DFT results

- CoNiIr (space group Imm2): r²SCAN states at the Fermi level per eV per atom of its element (Co 3d) 0.94, states at the Fermi level per eV per atom of its element (Ni 3d) 0.93, states at the Fermi level per eV per atom of its element (Ir 5d) 0.90
- Hf4AuC2Sb (space group P-6m2): r²SCAN volume 17 Å³/atom
- Rb2Pb4O7 (space group P-1): r2SCAN + SOC valence spin splitting 0.00 meV, valence spin splitting coefficient α 0.00 eV Å, conduction spin splitting 0.00 meV, conduction spin splitting coefficient α 0.00 eV Å
- K2Zr6O13 (space group C2/m): r²SCAN electron density of states mass 4.7 m_e, effective density of conduction states at 300 K 2.6e+20 per cm³, distance to the next conduction band 0.00 eV, hole mass 9.1 m_e, hole density of states mass 13 m_e, effective density of valence states at 300 K 1.1e+21 per cm³